Compound, Symmetry, Case, Functional, Remark, Energy relative to the P-3m1 order with 33% unlike pairs [meV/atom]
trigonal Sn3SeTe2, P3m1, P3m1 order with 33% unlike pairs, r2SCAN0, doubtful: it includes the strain energy of another functional's geometry, -0.149
trigonal Sr2YO3, P-3m1, P3m1 order with 17% unlike pairs, HSE06, doubtful: it includes the strain energy of another functional's geometry, 2.959
trigonal Ba3OS2, P-3m1, P-3m1 order with 17% unlike pairs, PBEsol+D3, doubtful: it includes the strain energy of another functional's geometry, -1.128
Ba2PbS3, P-3m1, P-3m1 order with 17% unlike pairs, GGA-PBEsol, -, 0.631
trigonal In3AsSb2, P-3m1, P3m1 order with 33% unlike pairs, HSE06, doubtful: it includes the strain energy of another functional's geometry, -0.514
trigonal Al3SbAs2, P-3m1, P-3m1 order with 17% unlike pairs, HSE06, doubtful: it includes the strain energy of another functional's geometry, 0.179
trigonal Sr2MgTe3, P-3m1, P-3m1 order with 17% unlike pairs, SevenNet-0 (machine-learned potential), -, 4.755
trigonal BaSn2Te3, P-3m1, P-3m1 order with 17% unlike pairs, WC, doubtful: it includes the strain energy of another functional's geometry, -12.74
trigonal Sn3S2Se4, P3m1, -, HSEsol, doubtful: it includes the strain energy of another functional's geometry, -0.248
trigonal SrY2S3, P-3m1, P3m1 order with 33% unlike pairs, MACE-MPA-0 (machine-learned potential), doubtful: a label or description may not fit the structure that was computed, 6.726